## BaCu2SiSe3S [P1, triclinic]
r2SCAN+rVV10 results
mean Ba on-site force constant: 66 N/m
mean Cu on-site force constant: 64 N/m
mean Si on-site force constant: 250 N/m
mean Se on-site force constant: 135 N/m
mean S on-site force constant: 138 N/m

## YbIn [Pm-3m]
DFT-r2SCAN results
mean Yb on-site force constant: 64 N/m
mean In on-site force constant: 58 N/m

## ordered Mg0.2Zn0.8O [P3m1, trigonal]
DFT-r2SCAN results
mean Mg on-site force constant: 221 N/m
mean Zn on-site force constant: 176 N/m
mean O on-site force constant: 206 N/m

## Rb2CaCd2O4 [C2/m, monoclinic]
DFT-r2SCAN results
mean Rb on-site force constant: 46 N/m
mean Ca on-site force constant: 106 N/m
mean Cd on-site force constant: 175 N/m
mean O on-site force constant: 117 N/m

## BaInIO6 [P312, trigonal]
DFT-r2SCAN results
mean Ba on-site force constant: 85 N/m
mean In on-site force constant: 287 N/m
mean I on-site force constant: 857 N/m
mean O on-site force constant: 218 N/m

## Y3CrO6 [R-3, rhombohedral]
r2SCAN+U results
mean Y on-site force constant: 262 N/m
mean Cr on-site force constant: 323 N/m
mean O on-site force constant: 180 N/m

## Cu2RhF6 [Pnnm]
DFT-r2SCAN results
mean Cu on-site force constant: 132 N/m
mean Rh on-site force constant: 532 N/m
mean F on-site force constant: 115 N/m

## TaO2 [Pbca]
DFT-r2SCAN results
mean Ta on-site force constant: 404 N/m
mean O on-site force constant: 224 N/m

## ordered GaSb0.5P0.5 [I-42d, tetragonal]
DFT-r2SCAN results
mean Ga on-site force constant: 145 N/m
mean Sb on-site force constant: 165 N/m
mean P on-site force constant: 182 N/m

## Ag3Ge5P6 [I-43m, cubic]
DFT-r2SCAN results
mean Ag on-site force constant: 63 N/m
mean Ge on-site force constant: 178 N/m
mean P on-site force constant: 179 N/m

## cesium hexachloroselenate [Fm-3m, cubic]
r2SCAN+rVV10 results
mean Cs on-site force constant: 30 N/m
mean Se on-site force constant: 204 N/m
mean Cl on-site force constant: 57 N/m

## AgCuZnF6 [P-31c, trigonal]
DFT-r2SCAN results
mean Ag on-site force constant: 84 N/m
mean Cu on-site force constant: 340 N/m
mean Zn on-site force constant: 165 N/m
mean F on-site force constant: 99 N/m